DFT results

We ran HSE06 on NaTlNiF6 (space group P-31c) and found that its formation energy per atom is -2.3 eV/atom. We ran r2SCAN on In2AsSe (space group P4/mmm) and found that its formation energy per atom is -0.4 eV/atom. When Cu$_{5}$Ga$_{7}$Sc (space group Imm2) is calculated with r2SCAN, the formation energy per atom is -0.2 eV/atom. When Ca$_{8}$GaO$_{32}$Sr$_{23}$ (space group P4/mmm) is calculated with r2SCAN0, the formation energy per atom is -2.9 eV/atom.